First-principles data

MoReSe$_{4}$ (space group #187) by GGA-PBE => net spin moment 0.03 μB/atom
MgBi2CrO6 (space group R3) by PBE+U => net spin moment 0.20 μB/atom
Zr2Fe3Ga (space group P63/mmc) by PW91 => net spin moment 0.63 μB/atom
BaNiF4 (space group Cmc21), -1.5% uniaxial strain along [100] by LAK => net spin moment 0.33 μB/atom